First-principles data

| compound | space group | functional | remark | energy of mixing from ZrB2 and ZrAl2 in the P6/mmm structure [meV/atom] |
|---|---|---|---|---|
| Zr4Al7B | P-6m2 | DFT (PBEsol) | doubtful: the cell and its end members may not have kept one structure | 160.6 |
| Zr4AlB7 (zirconium aluminum boride) | P-6m2, hexagonal | DFT (r2SCAN) | doubtful: the cell and its end members may not have kept one structure | 159.1 |